Computed values

[HSE06 hybrid DFT] Cd7S4Se3 (space group #160), V(Cd)^× (site 3 of 7), 42 atoms per supercell: theoretical largest gap near EF = 1.519 eV, theoretical occupied-unoccupied gap = 0.000 eV
[PET-OMAD-S (machine-learned potential)] Ti2InAl (space group P4/mmm): bulk modulus K = 108 GPa